shandite-type Co3InSnS2 by DFT-r2SCAN => ħω_p 1.00 eV, square root of the mean-square Fermi velocity 2.07 ×10⁵ m/s, resistivity–mean free path product (ρλ) 159 ×10⁻¹⁶ Ω m², ωp,min 0.97 eV, highest plasma frequency ωp in any direction 1.01 eV, ρ0λ along the best axis 143 ×10⁻¹⁶ Ω m²